Computed values

gas-phase ligand-exchange reaction MoF₆ + Si₂H₆ → MoHF₅ + SiH₃SiH₂F / transition-state theory with Eckart tunneling on PBE0-D3(BJ)//ωB97X-D3(BJ) (remark: not checked against measurements) / log10 of the rate constant in cm³ molecule⁻¹ s⁻¹ (100 °C, high-pressure limit): -26.6 / log10 of the rate constant in cm³ molecule⁻¹ s⁻¹ (200 °C, high-pressure limit): -23.9 / log10 of the rate constant in cm³ molecule⁻¹ s⁻¹ (300 °C, high-pressure limit): -22.1 / log10 of the rate constant in cm³ molecule⁻¹ s⁻¹ (400 °C, high-pressure limit): -20.9
gas-phase reaction Hf(CH3O)(MeCp)2(CH3) + SiH(NH2)3 → HfH(CH3O)(MeCp)2 + Si(CH3)(NH2)3, second reactant: a molecular model of a hydride on nitride; surface modeled: silicon nitride / transition-state theory with Eckart tunneling on PBE0-D3(BJ)//ωB97X-D3(BJ) (remark: not checked against measurements) / log10 of the rate constant in cm³ molecule⁻¹ s⁻¹ (100 °C, high-pressure limit): -28.8 / log10 of the rate constant in cm³ molecule⁻¹ s⁻¹ (200 °C, high-pressure limit): -26.3 / log10 of the rate constant in cm³ molecule⁻¹ s⁻¹ (300 °C, high-pressure limit): -24.7 / log10 of the rate constant in cm³ molecule⁻¹ s⁻¹ (400 °C, high-pressure limit): -23.6
RhCl(CO)₂ + H₂O → RhH(OH)Cl(CO)₂ (gas phase, oxidative addition) / transition-state theory with Eckart tunneling on ωB97M-V//ωB97X-D3(BJ) (remark: this method missed its lab check on rates; may be far slower at low pressure) / log10 of the rate constant in cm³ molecule⁻¹ s⁻¹ (100 °C, high-pressure limit): -24.2 / log10 of the rate constant in cm³ molecule⁻¹ s⁻¹ (200 °C, high-pressure limit): -22.0 / log10 of the rate constant in cm³ molecule⁻¹ s⁻¹ (300 °C, high-pressure limit): -20.5 / log10 of the rate constant in cm³ molecule⁻¹ s⁻¹ (400 °C, high-pressure limit): -19.4
gas-phase ligand-exchange reaction Al(C₂H₅)₃ + SiH₂Cl₂ → Al(C₂H₅)₂Cl + SiH₂ClCH₂CH₃ / transition-state theory with Eckart tunneling on PW6B95-D3(BJ)//ωB97X-D3(BJ) (remark: not checked against measurements) / log10 of the rate constant in cm³ molecule⁻¹ s⁻¹ (100 °C, high-pressure limit): -21.2 / log10 of the rate constant in cm³ molecule⁻¹ s⁻¹ (200 °C, high-pressure limit): -20.1 / log10 of the rate constant in cm³ molecule⁻¹ s⁻¹ (300 °C, high-pressure limit): -19.3 / log10 of the rate constant in cm³ molecule⁻¹ s⁻¹ (400 °C, high-pressure limit): -18.7
the gas-phase reaction MoO2Br2 + C6H5OH → MoO2(OC6H5)Br + HBr, second reactant: a molecular model of a phenolic hydroxyl; surface modeled: an oxidised carbon mask, or a resist / transition-state theory with Eckart tunneling on ωB97M-V//ωB97X-D3(BJ) (remark: not checked against measurements) / log10 of the rate constant in cm³ molecule⁻¹ s⁻¹ (100 °C, high-pressure limit): -22.1 / log10 of the rate constant in cm³ molecule⁻¹ s⁻¹ (200 °C, high-pressure limit): -20.7 / log10 of the rate constant in cm³ molecule⁻¹ s⁻¹ (300 °C, high-pressure limit): -19.8 / log10 of the rate constant in cm³ molecule⁻¹ s⁻¹ (400 °C, high-pressure limit): -19.1
gas-phase abstraction Ir(acac)(cod) + H → Ir(CH3C(O)CHC(CH2)O)(cod) + H2, acac: acetylacetonate, cod: 1,5-cyclooctadiene / transition-state theory with Eckart tunneling on ωB97M-V//ωB97X-D3(BJ) (remark: not checked against measurements) / log10 of the rate constant in cm³ molecule⁻¹ s⁻¹ (100 °C, high-pressure limit): -14.8 / log10 of the rate constant in cm³ molecule⁻¹ s⁻¹ (200 °C, high-pressure limit): -14.0 / log10 of the rate constant in cm³ molecule⁻¹ s⁻¹ (300 °C, high-pressure limit): -13.4 / log10 of the rate constant in cm³ molecule⁻¹ s⁻¹ (400 °C, high-pressure limit): -13.0
gas-phase reaction Hf(CH3)2Cp2 + cyclo[OSiH2OSiH2] → Hf(OSiH2OSiH2CH3)(CH3)Cp2, second reactant: a molecular model of a siloxane ring of two Si; surface modeled: silica / transition-state theory with Eckart tunneling on r2SCAN-D4//ωB97X-D3(BJ) (remark: not checked against measurements; overstated, as the saddle lies below the reactants) / log10 of the rate constant in cm³ molecule⁻¹ s⁻¹ (100 °C, high-pressure limit): -18.3 / log10 of the rate constant in cm³ molecule⁻¹ s⁻¹ (200 °C, high-pressure limit): -17.9 / log10 of the rate constant in cm³ molecule⁻¹ s⁻¹ (300 °C, high-pressure limit): -17.7 / log10 of the rate constant in cm³ molecule⁻¹ s⁻¹ (400 °C, high-pressure limit): -17.4
gas-phase reaction Ru(C2H5)Cp(CO) + Si(OH)(NH2)3 → RuH(OSi(NH2)3)(C2H5)Cp(CO), second reactant: a molecular model of a silanol on nitride; surface modeled: silicon nitride / transition-state theory with Eckart tunneling on PBE0-D3(BJ)//ωB97X-D3(BJ) (remark: not checked against measurements) / log10 of the rate constant in cm³ molecule⁻¹ s⁻¹ (100 °C, high-pressure limit): -27.8 / log10 of the rate constant in cm³ molecule⁻¹ s⁻¹ (200 °C, high-pressure limit): -25.4 / log10 of the rate constant in cm³ molecule⁻¹ s⁻¹ (300 °C, high-pressure limit): -23.8 / log10 of the rate constant in cm³ molecule⁻¹ s⁻¹ (400 °C, high-pressure limit): -22.6
gas-phase reaction CH3CH2OH + Si(O)(OSiH3)3 → CH2CH2OH + Si(OH)(OSiH3)3, second reactant: a molecular model of a non-bridging oxygen, which is an Si-O radical; surface modeled: silica / transition-state theory with Eckart tunneling on r2SCAN-D4//ωB97X-D3(BJ) (remark: not checked against measurements; overstated, as the saddle lies below the reactants) / log10 of the rate constant in cm³ molecule⁻¹ s⁻¹ (100 °C, high-pressure limit): -11.5 / log10 of the rate constant in cm³ molecule⁻¹ s⁻¹ (200 °C, high-pressure limit): -12.6 / log10 of the rate constant in cm³ molecule⁻¹ s⁻¹ (300 °C, high-pressure limit): -13.2 / log10 of the rate constant in cm³ molecule⁻¹ s⁻¹ (400 °C, high-pressure limit): -13.6
the gas-phase reaction MoO2Br2 + Si(NH2)4 → MoO(OSi(NH2)3)(NH2)Br2, second reactant: a molecular model of an amino group; surface modeled: silicon nitride / transition-state theory with Eckart tunneling on PBE0-D3(BJ)//ωB97X-D3(BJ) (ωB97X-V for some structures) (remark: not checked against measurements; another of the model's groups binds in the highest saddle, which may lie too low; overstated, as the saddle lies below the reactants) / log10 of the rate constant in cm³ molecule⁻¹ s⁻¹ (100 °C, high-pressure limit): -14.8 / log10 of the rate constant in cm³ molecule⁻¹ s⁻¹ (200 °C, high-pressure limit): -15.1 / log10 of the rate constant in cm³ molecule⁻¹ s⁻¹ (300 °C, high-pressure limit): -15.3 / log10 of the rate constant in cm³ molecule⁻¹ s⁻¹ (400 °C, high-pressure limit): -15.4
gas-phase ligand exchange SiH2Cl2 + Al(N(CH3)2)3 → SiHCl2N(CH3)2 + AlH(N(CH3)2)2 / transition-state theory with Eckart tunneling on r2SCAN-D4//ωB97X-D3(BJ) (remark: not checked against measurements; a lower saddle may exist; overstated, as the saddle lies below the reactants) / log10 of the rate constant in cm³ molecule⁻¹ s⁻¹ (100 °C, high-pressure limit): -15.2 / log10 of the rate constant in cm³ molecule⁻¹ s⁻¹ (200 °C, high-pressure limit): -15.4 / log10 of the rate constant in cm³ molecule⁻¹ s⁻¹ (300 °C, high-pressure limit): -15.5 / log10 of the rate constant in cm³ molecule⁻¹ s⁻¹ (400 °C, high-pressure limit): -15.5
gas-phase ligand exchange Pt(MeCp)(CH3)3 + SiH2Cl2 → Pt(MeCp)(CH3)2Cl + SiH2ClCH3 / transition-state theory with Eckart tunneling on PBE0-D3(BJ)//ωB97X-D3(BJ) (remark: not checked against measurements; part of the path wasn't followed, so the barrier may be higher) / log10 of the rate constant in cm³ molecule⁻¹ s⁻¹ (100 °C, high-pressure limit): -38.2 / log10 of the rate constant in cm³ molecule⁻¹ s⁻¹ (200 °C, high-pressure limit): -33.5 / log10 of the rate constant in cm³ molecule⁻¹ s⁻¹ (300 °C, high-pressure limit): -30.4 / log10 of the rate constant in cm³ molecule⁻¹ s⁻¹ (400 °C, high-pressure limit): -28.1
the gas-phase reaction Ru(C2H5)Cp(CO) + cyclo[NHSiH2NHSiH2] → RuH(cyclo[NSiH2NHSiH2])(C2H5)Cp(CO), second reactant: a molecular model of a silazane ring of two Si; surface modeled: silicon nitride / transition-state theory with Eckart tunneling on ωB97M-V//ωB97X-D3(BJ) (remark: not checked against measurements; a structure keeps a stray imaginary mode) / log10 of the rate constant in cm³ molecule⁻¹ s⁻¹ (100 °C, high-pressure limit): -26.3 / log10 of the rate constant in cm³ molecule⁻¹ s⁻¹ (200 °C, high-pressure limit): -24.0 / log10 of the rate constant in cm³ molecule⁻¹ s⁻¹ (300 °C, high-pressure limit): -22.5 / log10 of the rate constant in cm³ molecule⁻¹ s⁻¹ (400 °C, high-pressure limit): -21.4
gas-phase abstraction Co(tmeda)Cl2 + H → Co(tmeda)Cl + HCl, tmeda: tetramethylethylenediamine / transition-state theory with Eckart tunneling on PBE0-D3(BJ)//ωB97X-D3(BJ) (remark: not checked against measurements; in ωB97M-V at 300 °C it's limited by collisions, so only an upper bound; overstated, as the saddle lies below the reactants) / log10 of the rate constant in cm³ molecule⁻¹ s⁻¹ (100 °C, high-pressure limit): -8.7 / log10 of the rate constant in cm³ molecule⁻¹ s⁻¹ (200 °C, high-pressure limit): -8.6 / log10 of the rate constant in cm³ molecule⁻¹ s⁻¹ (300 °C, high-pressure limit): -8.6 / log10 of the rate constant in cm³ molecule⁻¹ s⁻¹ (400 °C, high-pressure limit): -8.6
reaction of ZrF₄ with HCOOH to form Zr(HCOO)F₃ and HF in the gas phase / transition-state theory with Eckart tunneling on r2SCAN-D4//ωB97X-D3(BJ) (remark: the same calculation in ωB97M-V missed its lab check on rates; overstated, as the saddle lies below the reactants) / log10 of the rate constant in cm³ molecule⁻¹ s⁻¹ (100 °C, high-pressure limit): -12.6 / log10 of the rate constant in cm³ molecule⁻¹ s⁻¹ (200 °C, high-pressure limit): -12.7 / log10 of the rate constant in cm³ molecule⁻¹ s⁻¹ (300 °C, high-pressure limit): -12.8 / log10 of the rate constant in cm³ molecule⁻¹ s⁻¹ (400 °C, high-pressure limit): -12.9
the gas-phase oxidative addition Rh(acac)(cod) + SiH2Cl2 → RhH(SiHCl2)(acac)(cod), acac: acetylacetonate, cod: 1,5-cyclooctadiene / transition-state theory with Eckart tunneling on PBE0-D3(BJ)//ωB97X-D3(BJ) (remark: the same calculation in ωB97M-V missed its lab check on rates; may be far slower at low pressure) / log10 of the rate constant in cm³ molecule⁻¹ s⁻¹ (100 °C, high-pressure limit): -16.5 / log10 of the rate constant in cm³ molecule⁻¹ s⁻¹ (200 °C, high-pressure limit): -16.4 / log10 of the rate constant in cm³ molecule⁻¹ s⁻¹ (300 °C, high-pressure limit): -16.3 / log10 of the rate constant in cm³ molecule⁻¹ s⁻¹ (400 °C, high-pressure limit): -16.2
gas-phase reaction of CpNi(η³-C3H5) with AlH₃ to give CpNiH and AlH₂(CH₂CHCH₂) / transition-state theory with Eckart tunneling on PBE0-D3(BJ)//ωB97X-D3(BJ) (remark: not checked against measurements; in ωB97M-V at 300 °C it's limited by the products' separation, so only an upper bound; part of the path wasn't followed, so the barrier may be higher; needs a change of spin, so may be far slower; overstated, as the saddle lies below the reactants) / log10 of the rate constant in cm³ molecule⁻¹ s⁻¹ (100 °C, triplet path, high-pressure limit): -15.4 / log10 of the rate constant in cm³ molecule⁻¹ s⁻¹ (200 °C, triplet path, high-pressure limit): -13.4 / log10 of the rate constant in cm³ molecule⁻¹ s⁻¹ (300 °C, triplet path, high-pressure limit): -12.1 / log10 of the rate constant in cm³ molecule⁻¹ s⁻¹ (400 °C, triplet path, high-pressure limit): -11.2
RhCl(CO)₂ + HI → RhHClI(CO)₂ (gas phase, oxidative addition) / transition-state theory with Eckart tunneling on r2SCAN-D4//ωB97X-D3(BJ) (remark: the same calculation in ωB97M-V missed its lab check on rates; in ωB97M-V at 300 °C it's limited by collisions, so only an upper bound; overstated, as the saddle lies below the reactants; may be far slower at low pressure) / log10 of the rate constant in cm³ molecule⁻¹ s⁻¹ (100 °C, high-pressure limit): -9.6 / log10 of the rate constant in cm³ molecule⁻¹ s⁻¹ (200 °C, high-pressure limit): -9.6 / log10 of the rate constant in cm³ molecule⁻¹ s⁻¹ (300 °C, high-pressure limit): -9.5 / log10 of the rate constant in cm³ molecule⁻¹ s⁻¹ (400 °C, high-pressure limit): -9.6
the gas-phase silylation SiHCl3 + SiH2Cl2 → SiHCl2SiHCl2 + HCl / transition-state theory with Eckart tunneling on ωB97M-V//ωB97X-D3(BJ) (remark: not checked against measurements) / log10 of the rate constant in cm³ molecule⁻¹ s⁻¹ (100 °C, high-pressure limit): -51.7 / log10 of the rate constant in cm³ molecule⁻¹ s⁻¹ (200 °C, high-pressure limit): -43.8 / log10 of the rate constant in cm³ molecule⁻¹ s⁻¹ (300 °C, high-pressure limit): -38.6 / log10 of the rate constant in cm³ molecule⁻¹ s⁻¹ (400 °C, high-pressure limit): -34.9
gas-phase formation of MoO₂(SiCl₃)Br and HBr from MoO₂Br₂ and SiHCl₃ by silylation / transition-state theory with Eckart tunneling on PW6B95-D3(BJ)//ωB97X-D3(BJ) (remark: not checked against measurements) / log10 of the rate constant in cm³ molecule⁻¹ s⁻¹ (100 °C, high-pressure limit): -37.9 / log10 of the rate constant in cm³ molecule⁻¹ s⁻¹ (200 °C, high-pressure limit): -33.0 / log10 of the rate constant in cm³ molecule⁻¹ s⁻¹ (300 °C, high-pressure limit): -29.7 / log10 of the rate constant in cm³ molecule⁻¹ s⁻¹ (400 °C, high-pressure limit): -27.4
gas-phase reaction RuCp2 + Si(NH2)4 → Ru(NHSi(NH2)3)Cp + CpH, second reactant: a molecular model of an amino group; surface modeled: silicon nitride / transition-state theory with Eckart tunneling on ωB97M-V//ωB97X-D3(BJ) (remark: not checked against measurements; another of the model's groups binds in the highest saddle, which may lie too low) / log10 of the rate constant in cm³ molecule⁻¹ s⁻¹ (100 °C, high-pressure limit): -42.6 / log10 of the rate constant in cm³ molecule⁻¹ s⁻¹ (200 °C, high-pressure limit): -36.7 / log10 of the rate constant in cm³ molecule⁻¹ s⁻¹ (300 °C, high-pressure limit): -32.8 / log10 of the rate constant in cm³ molecule⁻¹ s⁻¹ (400 °C, high-pressure limit): -30.1
gas-phase addition MoO2(acac)2 + H2 → Mo(acac)2(OH)2, acac: acetylacetonate / transition-state theory with Eckart tunneling on r2SCAN-D4//ωB97X-D3(BJ) (remark: not checked against measurements; needs a change of spin, so may be far slower; may be far slower at low pressure; a path in another spin may be far faster) / log10 of the rate constant in cm³ molecule⁻¹ s⁻¹ (100 °C, singlet path, high-pressure limit): -34.3 / log10 of the rate constant in cm³ molecule⁻¹ s⁻¹ (200 °C, singlet path, high-pressure limit): -30.3 / log10 of the rate constant in cm³ molecule⁻¹ s⁻¹ (300 °C, singlet path, high-pressure limit): -27.4 / log10 of the rate constant in cm³ molecule⁻¹ s⁻¹ (400 °C, singlet path, high-pressure limit): -25.3
the gas-phase silylation RhCl(PF3)2 + SiH2Cl2 → Rh(SiHCl2)(PF3)2 + HCl / transition-state theory with Eckart tunneling on PW6B95-D3(BJ)//ωB97X-D3(BJ) (remark: not checked against measurements; overstated, as the saddle lies below the reactants) / log10 of the rate constant in cm³ molecule⁻¹ s⁻¹ (100 °C, high-pressure limit): -14.4 / log10 of the rate constant in cm³ molecule⁻¹ s⁻¹ (200 °C, high-pressure limit): -14.5 / log10 of the rate constant in cm³ molecule⁻¹ s⁻¹ (300 °C, high-pressure limit): -14.6 / log10 of the rate constant in cm³ molecule⁻¹ s⁻¹ (400 °C, high-pressure limit): -14.6
reaction of MoF₆ with CH₃OH to form Mo(CH₃O)F₅ and HF in the gas phase / transition-state theory with Eckart tunneling on ωB97M-V//ωB97X-D3(BJ) (remark: this method missed its lab check on rates) / log10 of the rate constant in cm³ molecule⁻¹ s⁻¹ (100 °C, high-pressure limit): -20.5 / log10 of the rate constant in cm³ molecule⁻¹ s⁻¹ (200 °C, high-pressure limit): -19.1 / log10 of the rate constant in cm³ molecule⁻¹ s⁻¹ (300 °C, high-pressure limit): -18.2 / log10 of the rate constant in cm³ molecule⁻¹ s⁻¹ (400 °C, high-pressure limit): -17.6
WO₂Cl₂ + SiH₄ → WH(O)(SiH₃O)Cl₂ (addition, gas phase) / transition-state theory with Eckart tunneling on CCSD(T)//ωB97X-D3(BJ) (remark: not checked against measurements; may be far slower at low pressure; its basis overbinds saddles with such heavy atoms, so the barrier is probably too low) / log10 of the rate constant in cm³ molecule⁻¹ s⁻¹ (100 °C, high-pressure limit): -23.5 / log10 of the rate constant in cm³ molecule⁻¹ s⁻¹ (200 °C, high-pressure limit): -21.3 / log10 of the rate constant in cm³ molecule⁻¹ s⁻¹ (300 °C, high-pressure limit): -19.9 / log10 of the rate constant in cm³ molecule⁻¹ s⁻¹ (400 °C, high-pressure limit): -18.9
reaction of IrF₆ with HCl to form IrClF₅ and HF in the gas phase / transition-state theory with Eckart tunneling on CCSD(T)//ωB97X-D3(BJ) (remark: the same calculation in ωB97M-V missed its lab check on rates; one step's saddle wasn't found in DFT; strong spin-orbit coupling is left out; its basis overbinds saddles with such heavy atoms, so the barrier is probably too low) / log10 of the rate constant in cm³ molecule⁻¹ s⁻¹ (100 °C, high-pressure limit): -27.4 / log10 of the rate constant in cm³ molecule⁻¹ s⁻¹ (200 °C, high-pressure limit): -23.9 / log10 of the rate constant in cm³ molecule⁻¹ s⁻¹ (300 °C, high-pressure limit): -21.7 / log10 of the rate constant in cm³ molecule⁻¹ s⁻¹ (400 °C, high-pressure limit): -20.0
the gas-phase ligand exchange ScBr3 + SiH2Cl2 → ScBr2Cl + SiH2BrCl / transition-state theory with Eckart tunneling on PBE0-D3(BJ)//ωB97X-D3(BJ) (remark: not checked against measurements) / log10 of the rate constant in cm³ molecule⁻¹ s⁻¹ (100 °C, high-pressure limit): -15.8 / log10 of the rate constant in cm³ molecule⁻¹ s⁻¹ (200 °C, high-pressure limit): -15.5 / log10 of the rate constant in cm³ molecule⁻¹ s⁻¹ (300 °C, high-pressure limit): -15.4 / log10 of the rate constant in cm³ molecule⁻¹ s⁻¹ (400 °C, high-pressure limit): -15.2
the gas-phase reaction CoCp(CO) + Si(OH)(OSiH3)3 → CoH(OSi(OSiH3)3)Cp(CO), second reactant: a molecular model of a lone silanol; surface modeled: silica / transition-state theory with Eckart tunneling on PW6B95-D3(BJ)//ωB97X-D3(BJ) (remark: not checked against measurements; needs a change of spin, so may be far slower) / log10 of the rate constant in cm³ molecule⁻¹ s⁻¹ (100 °C, singlet path, high-pressure limit): -29.9 / log10 of the rate constant in cm³ molecule⁻¹ s⁻¹ (200 °C, singlet path, high-pressure limit): -27.5 / log10 of the rate constant in cm³ molecule⁻¹ s⁻¹ (300 °C, singlet path, high-pressure limit): -25.9 / log10 of the rate constant in cm³ molecule⁻¹ s⁻¹ (400 °C, singlet path, high-pressure limit): -24.7
the gas-phase reaction HfCpCl3 + HOSiH2OSiH2OH → Hf(OSiH2OSiH2OH)CpCl2 + HCl, path: proton relay through the neighboring OH; second reactant: a molecular model of a pair of neighbouring silanols; surface modeled: silica / transition-state theory with Eckart tunneling on PBE0-D3(BJ)//ωB97X-D3(BJ) (remark: not checked against measurements; the direct proton transfer may be lower) / log10 of the rate constant in cm³ molecule⁻¹ s⁻¹ (100 °C, high-pressure limit): -17.4 / log10 of the rate constant in cm³ molecule⁻¹ s⁻¹ (200 °C, high-pressure limit): -17.5 / log10 of the rate constant in cm³ molecule⁻¹ s⁻¹ (300 °C, high-pressure limit): -17.5 / log10 of the rate constant in cm³ molecule⁻¹ s⁻¹ (400 °C, high-pressure limit): -17.5
homogeneous gas reaction of MoOCl₄ with CO yielding MoCl₄ and CO₂ by transfer of an oxygen atom / transition-state theory with Eckart tunneling on ωB97M-V//ωB97X-D3(BJ) (remark: this method missed its lab check on rates; needs a change of spin, so may be far slower; a far lower saddle may exist) / log10 of the rate constant in cm³ molecule⁻¹ s⁻¹ (100 °C, singlet path, high-pressure limit): -37.2 / log10 of the rate constant in cm³ molecule⁻¹ s⁻¹ (200 °C, singlet path, high-pressure limit): -32.2 / log10 of the rate constant in cm³ molecule⁻¹ s⁻¹ (300 °C, singlet path, high-pressure limit): -28.9 / log10 of the rate constant in cm³ molecule⁻¹ s⁻¹ (400 °C, singlet path, high-pressure limit): -26.6
gas-phase ligand-exchange reaction Si(CH₃)₄ + SiH₂Cl₂ → SiCl(CH₃)₃ + SiH₂ClCH₃ / transition-state theory with Eckart tunneling on PBE0-D3(BJ)//ωB97X-D3(BJ) (remark: not checked against measurements) / log10 of the rate constant in cm³ molecule⁻¹ s⁻¹ (100 °C, high-pressure limit): -45.2 / log10 of the rate constant in cm³ molecule⁻¹ s⁻¹ (200 °C, high-pressure limit): -38.8 / log10 of the rate constant in cm³ molecule⁻¹ s⁻¹ (300 °C, high-pressure limit): -34.6 / log10 of the rate constant in cm³ molecule⁻¹ s⁻¹ (400 °C, high-pressure limit): -31.6
the gas-phase protolysis IrF6 + HI → IrF5I + HF / transition-state theory with Eckart tunneling on PW6B95-D3(BJ)//ωB97X-D3(BJ) (remark: the same calculation in ωB97M-V missed its lab check on rates; overstated, as the saddle lies below the reactants; strong spin-orbit coupling is left out) / log10 of the rate constant in cm³ molecule⁻¹ s⁻¹ (100 °C, high-pressure limit): -12.4 / log10 of the rate constant in cm³ molecule⁻¹ s⁻¹ (200 °C, high-pressure limit): -12.3 / log10 of the rate constant in cm³ molecule⁻¹ s⁻¹ (300 °C, high-pressure limit): -12.1 / log10 of the rate constant in cm³ molecule⁻¹ s⁻¹ (400 °C, high-pressure limit): -12.0